crystal  space group  case  method  result
LaRhAl4Si2  P4/mmm  -  GGA-PBEsol  mean density of states in a window of roughly ±0.2 eV centred on EF 0.318 states/eV per atom; GH 54.04 GPa; modulus of elasticity (Hill average) 138.7 GPa; stiffness matrix element C11 174.1 GPa; stiffness matrix element C12 70.33 GPa; stiffness matrix element C13 73.04 GPa
Mg2TiGa  P4/mmm  -  LDA  mean density of states in a window of roughly ±0.2 eV centred on EF 0.544 states/eV per atom; average vF 3.805 10⁵ m/s
YNi4Si  Cmmm  on the lattice of YNi4Al  GGA-PBEsol  mean density of states in a window of roughly ±0.2 eV centred on EF 0.654 states/eV per atom; direction-averaged Drude plasma frequency 4.336 eV; ρ × λ (directional average) 10.96 10⁻¹⁶ Ω m²
LaPtZnAl2  I4mm  -  r2SCAN-L  mean density of states in a window of roughly ±0.2 eV centred on EF 0.553 states/eV per atom
Ta3Nb2Rh  P4/mmm  -  r²SCAN  mean density of states in a window of roughly ±0.2 eV centred on EF 0.781 states/eV per atom; direction-averaged Drude plasma frequency 5.733 eV; ħω_p,ab 6.299 eV; Drude ħω_p (c-axis component) 4.387 eV; ρ × λ (directional average) 8.896 10⁻¹⁶ Ω m²; product of resistivity and electron mean free path in the ab plane 7.254 10⁻¹⁶ Ω m²
Hf3S2Se3Te  P3m1  -  HSE06+D3(BJ)  mean density of states in a window of roughly ±0.2 eV centred on EF 0.134 states/eV per atom; GH 30.11 GPa; modulus of elasticity (Hill average) 72.55 GPa; stiffness matrix element C11 121.6 GPa; stiffness matrix element C12 19.35 GPa; stiffness matrix element C13 13.21 GPa
D03 Mn3Si  -  -  r2SCAN+rVV10  mean density of states in a window of roughly ±0.2 eV centred on EF 0.451 states/eV per atom; average vF 2.872 10⁵ m/s; DOS spin polarization near EF -86.14 %
Bi3GaO  Pm-3m  -  HSE  mean density of states in a window of roughly ±0.2 eV centred on EF 0.783 states/eV per atom
B2 PdIn  -  -0.8% uniaxial strain along [110]  r²SCAN  mean density of states in a window of roughly ±0.2 eV centred on EF 0.309 states/eV per atom; average vF 11.19 10⁵ m/s; E_strain 0.203 meV per atom; uniaxial stress (+ tensile, − compressive) -0.738 GPa
Ca2RuIrGaSi  Pmm2  +6.75% shear strain between [010] and [100]  LAK  mean density of states in a window of roughly ±0.2 eV centred on EF 0.265 states/eV per atom
Sr4Pt  P2/m  -  AM05+U  mean density of states in a window of roughly ±0.2 eV centred on EF 0.673 states/eV per atom
LiMoOsAl  F-43m  +2.4% biaxial strain in the (001) plane  r²SCAN  mean density of states in a window of roughly ±0.2 eV centred on EF 0.096 states/eV per atom; E_strain 13.45 meV per atom; average of the two in-plane principal stresses (tension taken as positive) 6.458 GPa
MgHfIrZn  F-43m  on the lattice of MgTiIrZn  r²SCAN  mean density of states in a window of roughly ±0.2 eV centred on EF 0.490 states/eV per atom; average vF 5.220 10⁵ m/s; direction-averaged Drude plasma frequency 4.970 eV; ρ × λ (directional average) 10.87 10⁻¹⁶ Ω m²
CaSc2Te3  P-3m1  -  HSE  mean density of states in a window of roughly ±0.2 eV centred on EF 0.338 states/eV per atom
Ru2AuAl3  P4/mmm  -  GGA-PBEsol  mean density of states in a window of roughly ±0.2 eV centred on EF 0.233 states/eV per atom; GH 99.07 GPa; modulus of elasticity (Hill average) 253.4 GPa; stiffness matrix element C11 323.7 GPa; stiffness matrix element C12 137.7 GPa; stiffness matrix element C13 116.1 GPa
IrCuAl2  P-6m2  on the lattice of NiCuAl2  r2SCAN+rVV10  mean density of states in a window of roughly ±0.2 eV centred on EF 0.457 states/eV per atom; direction-averaged Drude plasma frequency 6.960 eV; ħω_p,ab 6.041 eV; Drude ħω_p (c-axis component) 8.505 eV; ρ × λ (directional average) 8.374 10⁻¹⁶ Ω m²; product of resistivity and electron mean free path in the ab plane 9.551 10⁻¹⁶ Ω m²
CaAg2Ge  R-3m  -  LDA  mean density of states in a window of roughly ±0.2 eV centred on EF 0.269 states/eV per atom; average vF 7.446 10⁵ m/s
In3NPAs  P3m1  at 4 GPa  LDA  mean density of states in a window of roughly ±0.2 eV centred on EF 0.116 states/eV per atom
LaNiAl4Ge2  R-3m  -1% biaxial strain in the (0001) plane  AM05  mean density of states in a window of roughly ±0.2 eV centred on EF 0.234 states/eV per atom
TaIr  Cmmm  -  LDA  mean density of states in a window of roughly ±0.2 eV centred on EF 0.763 states/eV per atom; average vF 4.686 10⁵ m/s
FeNi2ZnN  P4/mmm  -  HSE  mean density of states in a window of roughly ±0.2 eV centred on EF 0.253 states/eV per atom; DOS spin polarization near EF 1.91 %
MnPd2PtO6  Cmmm  -  PBEsol+SOC  mean density of states in a window of roughly ±0.2 eV centred on EF 0.405 states/eV per atom; highest spin moment of any atom 4.065 Bohr magnetons; maximum magnitude of the site-projected orbital moment 0.015 Bohr magnetons
TaZr3C4  Pm-3m  -  r2SCAN-L  mean density of states in a window of roughly ±0.2 eV centred on EF 0.206 states/eV per atom
Ta2Nb2CN  P3m1  -1% biaxial strain in the (11-20) plane  HSE12s+SOC  mean density of states in a window of roughly ±0.2 eV centred on EF 0.311 states/eV per atom; E_strain 4.951 meV per atom; average of the two in-plane principal stresses (tension taken as positive) -5.956 GPa